Calculated properties

At the GGA-PBEsol level, AuPd2InSn2(11-20) surface (P-3m1) (6.8 Å film) shows a γ_surf of 0.72 J/m^2.
According to PET-OMat-S (machine-learned potential), the (110) surface of Hf2TiNi (P4/mmm) (8.8 Å film) has a γ_surf of 1.43 J/m^2.
At the r²SCAN level, the (10-10) surface of Ti6SnSb2 (P-62m) (12.4 Å film) shows a γ_surf of 1.63 J/m^2.
At the MACE-MPA-0 (machine-learned potential) level, SrMoF6(001) surface (Fm-3m) (13.0 Å film) shows a γ_surf of 0.32 J/m^2.
At the GGA-PBEsol level, Au5BiS4(100) surface (P-1) (4.0 Å film) shows a γ_surf of 0.32 J/m^2.
According to GGA-PBEsol, Au4Al(010) surface (Cmmm) (14.6 Å film) has a γ_surf of 1.15 J/m^2.
According to GGA-PBEsol, Sc2SiSe(11-20) surface (R-3m) (5.7 Å film) has a γ_surf of 1.51 J/m^2.
At the GGA-PBEsol level, Ti4CoSn(101) surface (P4/mcc) (8.0 Å film) shows a γ_surf of 1.62 J/m^2.
According to vdW-DF-C09, the (010) surface of CaGa4 (C2/m) (12.1 Å film) (remark: doubtful: it includes the strain energy of another functional's geometry) has a γ_surf of 1.10 J/m^2.
According to GGA-PBEsol, Y2Ir3Ga(10-10) surface (P6_3/mmc) (14.2 Å film) has a γ_surf of 2.13 J/m^2.
According to r²SCAN, BaCrS2(100) surface (P4/nmm) (9.1 Å film) (remark: doubtful: it includes the strain energy of another functional's geometry) has a γ_surf of 0.63 J/m^2.
According to r²SCAN, SrMgAgSn2(100) surface (I-4m2) (13.8 Å film) has a γ_surf of 0.82 J/m^2.
At the WC level, YInBi2(110) surface (P4/mmm) (8.8 Å film) (remark: doubtful: it includes the strain energy of another functional's geometry) shows a γ_surf of 0.55 J/m^2.
According to MACE-MPA-0 (machine-learned potential), AgInTe2(11-20) surface (P3m1) (4.6 Å film) has a γ_surf of 0.15 J/m^2.
According to PET-MAD-S 1.6 (machine-learned potential), the (10-10) surface of Ba2SrS3 (P-3m1) (3.8 Å film) has a γ_surf of 0.80 J/m^2.
According to r²SCAN, Hf2C(11-20) surface (R-3m) (4.9 Å film) has a γ_surf of 2.90 J/m^2.